DFT results

* hexagonal MgSc2SnO6 (P-6m2, No. 187): PBEsol formation energy per atom -2.72 eV/atom
* tetragonal K2ZrI4Br2 (I4/m, No. 87): PBEsol formation energy per atom -1.49 eV/atom
* rhombohedral CuInGe2O6 (R3, No. 146): r²SCAN average volume per atom 10.8 Å3/atom
* monoclinic Fe7Co2Al3 (C2/m, No. 12): r²SCAN (remark: doubtful: it includes the strain energy of another functional's geometry) total energy with respect to the Immm configuration with 67% unlike-atom pairs -69.41 meV per atom
* monoclinic ordered Ti0.5Zr0.5N (C2/m, No. 12), uniaxial [010] strain of -0.8%: PET-OMAD-S (machine-learned potential) strain energy 0.610 meV per atom, uniaxial tensile stress (negative in compression) -2.371 GPa
* tetragonal Ce2CuRuSi2 (P-4m2, No. 115), +1.5% equibiaxial strain in (001): SevenNet-l3i5 (machine-learned potential) strain energy 3.753 meV per atom, mean in-plane stress σ∥ (positive = tensile) 2.054 GPa
* tetragonal LuInSn2 (P4/nmm, No. 129): r2SCAN+rVV10+SOC electronic DOS in a window of about ±0.2 eV centered on the Fermi energy 0.384 states/eV per atom
* cubic BaTiO3, at a pressure of 12 GPa: GW (G0W0@PBEsol) calculated direct gap Eg,dir 3.387 eV; vs experiment: BaTiO3 (Pm-3m) at ambient pressure: band gap 3.41 eV (thermal gap from high-temperature equilibrium conductivity (above 600 C), conductivity minimum vs PO2)
* orthorhombic Ti2NbSb (Ama2, No. 40): PBEsol average volume per atom 17.4 Å3/atom
* ZrNiAgSi2 (I-4m2): HSE06 softest optical mode frequency at q = 0 (negative if unstable) 98.33 cm⁻¹
* PdAu5Ag4 (Cmmm): r2SCAN+rVV10 electronic DOS in a window of about ±0.2 eV centered on the Fermi energy 0.248 states/eV per atom
* monoclinic TlH2N (P21/m, No. 11), +1% equibiaxial strain in (001): r2SCAN+rVV10 (remark: doubtful: a label or description may not fit the structure that was computed) harmonic mean of the directional hole effective masses 0.762 m0, strain energy 0.044 meV per atom, mean in-plane stress σ∥ (positive = tensile) 0.323 GPa
* tetragonal Sc3RhCo2 (P4/mmm, No. 123): PBEsol electronic DOS in a window of about ±0.4 eV centered on the Fermi energy 0.495 states/eV per atom
* rhombohedral InNaS (R-3m, No. 166): r²SCAN average volume per atom 27.6 Å3/atom
* tetragonal Ti2MnFeIr2Al2 (P-4m2, No. 115), lattice parameters set to Hf2MnFeIr2Al2 values: HSE06 electronic DOS in a window of about ±0.2 eV centered on the Fermi energy 0.290 states/eV per atom, spin polarization near the Fermi level 92.18 %, maximum site-projected spin moment 4.236 μ_B
* YGe2TaO8 (I-4m2), +3% uniaxial strain along [001]: LAK me* 1.75 m0